DFT results

1. reaction Ru(chd)(CO)3* → Ru(cyclo[CH2CHCHCHCHCH])(CO)3* + H* on Ru(0001) precovered with 3.8 CO per nm², 1.59 nm² cell, chd: 1,3-cyclohexadiene: r²SCAN+rVV10//rev-vdW-DF2 (remark: the same calculation in rev-vdW-DF2 missed its lab check on clean surfaces' barriers; it binds differently on the clean surface) energy of the transition state less that on the clean surface, both relative to the gas 0.61 eV
2. surface reaction RuF5* + Al* ⟶ RuF4* + AlF* over Al-terminated RuAl(100) with 14.9 nm⁻² of preadsorbed Al, supercell area of 1.07 nm²: r²SCAN+rVV10//rev-vdW-DF2 (remark: the same calculation in rev-vdW-DF2 missed its lab check on clean surfaces' barriers; the surface itself rearranges; the layer is metastable; the clean surface's value is doubtful; the barrier may be too low, as DFT didn't follow the whole path; further bonds break past the saddle) energy of the transition state less that on the clean surface, both relative to the gas 0.29 eV
3. reaction Si2Cl6* → 2 SiCl3* on Ni-terminated δ-Ni2Si(100) (axes b < a < c) precovered with 3.8 Cl per nm², supercell area of 1.05 nm²: r²SCAN+rVV10//rev-vdW-DF2 (remark: the same calculation in rev-vdW-DF2 missed its lab check on clean surfaces' barriers; the barrier may be too high, as the path starts above the reactants' lowest state; the surface itself rearranges; the layer rearranges into a higher form than its reference, and a lower one may exist; only an estimate, as no saddle converged; the clean surface's value is doubtful) energy of the transition state less that on the clean surface, both relative to the gas -0.11 eV
4. dissociation of adsorbed AlI3 into adsorbed AlI2 and I on Al/Sc-terminated Al3Sc(111) with 8.6 preadsorbed Cl atoms per nm², supercell area of 1.16 nm²: r²SCAN+rVV10//rev-vdW-DF2 (remark: the same calculation in rev-vdW-DF2 missed its lab check on clean surfaces' barriers; the saddle has no imaginary mode on a rigid slab; it binds differently on the clean surface) energy of the transition state less that on the clean surface, both relative to the gas 2.58 eV
5. the reaction HCOOH* → CHOH* + O* on Ir(111) precovered with 1.9 (Cp) per nm², 1.61 nm² cell: RPBE//rev-vdW-DF2 (remark: the layer has a lower arrangement that the search missed; the clean surface's cell may differ in width) energy of the transition state less that on the clean surface, both relative to the gas 0.18 eV
6. Si2H6* + Cl* → SiH3SiH2* + HCl* step on the (111) surface of NiSi, Ni/Si-terminated and precovered with 6.9 Cl per nm², supercell area of 1.16 nm²: r²SCAN+rVV10//rev-vdW-DF2 (remark: the same calculation in rev-vdW-DF2 missed its lab check on clean surfaces' barriers; the surface itself rearranges; it binds differently on the clean surface) energy of the transition state less that on the clean surface, both relative to the gas 0.65 eV
7. surface reaction SiH3N(CH3)2* → SiH2N(CH3)2* + H* on silicon-terminated tetragonal MoSi2(112) precovered with 8.1 CO/nm², supercell area of 1.24 nm²: optB88-vdW//rev-vdW-DF2 (remark: the same calculation in rev-vdW-DF2 missed its lab check on clean surfaces' barriers; the layer has a lower arrangement that the search missed; the surface itself rearranges; counts from the reactant's rearranged layer; the top may be too high, as its layer is in a higher form than the reactant's; may include a further rebuilding of the surface; only an estimate, as no saddle converged; it binds differently on the clean surface) energy of the transition state less that on the clean surface, both relative to the gas 1.29 eV
8. SiCl4* → SiCl3* + Cl* on CsCl-type RuSi(110), Ru/Si termination, 2.1 C(CH2)3 per nm² precoverage, 0.97 nm² cell, tmm: trimethylenemethane: optB88-vdW//rev-vdW-DF2 (remark: the same calculation in rev-vdW-DF2 missed its lab check on clean surfaces' barriers; DFT didn't follow the whole path; the clean surface's value is doubtful) energy of the transition state less that on the clean surface, both relative to the gas -0.12 eV
9. reaction SiH3CH3* → CH3* + SiH3* on Si-terminated MnP-type RhSi(011) (axes b < a < c) precovered with 10.1 F per nm², supercell area of 1.58 nm²: optB88-vdW//rev-vdW-DF2 (remark: the same calculation in rev-vdW-DF2 missed its lab check on clean surfaces' barriers; the layer has a lower arrangement that the search missed; the saddle has no imaginary mode on a rigid slab; the surface itself rearranges; counts from the reactant's rearranged layer; the top may be too high, as its layer is in a higher form than the reactant's; may include a further rebuilding of the surface; it binds differently on the clean surface) energy of the transition state less that on the clean surface, both relative to the gas -0.38 eV
10. reaction PtCl2(CO)2* → PtCl2(CO)* + CO* on Si-terminated PtSi(011) (axes b < a < c) precovered with 3.8 N(CH3)2 per nm², supercell area of 1.58 nm²: rev-vdW-DF2 (remark: this method missed its lab check on clean surfaces' barriers; DFT didn't follow the whole path; it binds differently on the clean surface; the clean surface's value is doubtful) energy of the transition state less that on the clean surface, both relative to the gas 1.18 eV
11. reaction Ta(CH3)3Cl2* + H* -> Ta(CH3)2Cl2* + CH4* on silicon-terminated TaSi2(10-12) precovered with 13.8 H/nm², supercell area of 1.53 nm²: rev-vdW-DF2 (remark: this method missed its lab check on clean surfaces' barriers; the surface itself rearranges; the layer rearranges into a higher form than its reference, and a lower one may exist; it binds differently on the clean surface) energy of the transition state less that on the clean surface, both relative to the gas 1.40 eV
12. dissociation of adsorbed CH3OH into adsorbed CH2OH and H on Mo(321) with 2.4 preadsorbed Cp ligands per nm², supercell area of 1.67 nm²: RPBE//rev-vdW-DF2 (remark: the layer has a lower arrangement that the search missed; the clean surface's cell may differ in width) energy of the transition state less that on the clean surface, both relative to the gas 0.93 eV